Formula, Symmetry, Theory, Remark, Result
Cs2AuF4, P4/mmm, r2SCAN shifted to the HSE06 gap, -, RI at 589 nm (polarization ⊥ c) 1.58; refractive index nc at 589 nm 1.53
BaCu2Al, P63/mmc, DFT (r2SCAN), -, average volume per atom 23.0 Å³/atom
C14H8F6N2, P21/c, r2SCAN+rVV10, -, electron effective mass 19.00 mₑ
GaCuPtNi, F4̄3m, DFT (r2SCAN), elastically unstable, density 12.6 g/cm³
NbV5Mo2, I4/mmm, DFT (r2SCAN), -, molybdenum site moment -0.07 μ_B
SnTi₄P₂S, P6̄m2, DFT (r2SCAN), -, Ti 3d orbital occupancy per atom 3.0; barycentre of the filled part of the Ti 3d band referenced to the Fermi energy -2.54 eV; Sn 5s orbital occupancy per atom 1.5; barycentre of the filled part of the Sn 5s band referenced to the Fermi energy -7.62 eV; Sn 5p orbital occupancy per atom 2.9; barycentre of the filled part of the Sn 5p band referenced to the Fermi energy -2.78 eV
SnCaTl₂Cl₆, R3, r2SCAN+rVV10, -, electron eff. mass (ab plane) 2.1 mₑ; effective electron mass in the c direction 0.61 mₑ
Mn₂Ba₂S₅, C2/m, r2SCAN shifted to the HSE06 gap, -, calculated offset of the absorption onset above the band gap 0.01 eV; optical absorption edge at 10 μm⁻¹ (direct transitions only) 1.12 eV; direct absorption coefficient at 589 nm 9.9 per μm; maximum theoretical PV efficiency for a 0.5-micrometer-thick absorber (direct absorption only) 26.2 %
La4In, I4/m, DFT (r2SCAN), -, ωp 3.21 eV; rms electron group velocity at EF 3.35 ×10⁵ m/s; product of electrical resistivity ρ and carrier mean free path λ 17.3 ×10⁻¹⁶ Ω m²; minimum plasma energy ħω_p 2.83 eV; largest intraband plasma frequency 3.85 eV; resistivity × MFP along the best axis 12.3 ×10⁻¹⁶ Ω m²
Ga₂Zn₃Ag₃, C2/m, DFT (r2SCAN), -, ε2 at 0.5 eV excluding the intraband (Drude) term 142; ε2 at 0.75 eV excluding the intraband (Drude) term 99; ε2 at 1 eV excluding the intraband (Drude) term 66; ε2 at 1.25 eV excluding the intraband (Drude) term 47; ε2 at 1.5 eV excluding the intraband (Drude) term 35; ε2 at 2 eV excluding the intraband (Drude) term 24
AlWIr₂, P4/mmm, DFT (r2SCAN), -, average QTAIM atomic volume of Ir 19.6 Å³; average QTAIM atomic volume of W 13.1 Å³; average QTAIM atomic volume of Al 4.2 Å³
Na₂KP₃O₉, P1̄, DFT (r2SCAN), -, modulus of rigidity (G) 17.3 GPa; modulus of elasticity in tension 44.3 GPa; Poisson coefficient 0.28; density 2.69 g/cm³; inverse volume compressibility 33.0 GPa; universal elastic anisotropy index 0.98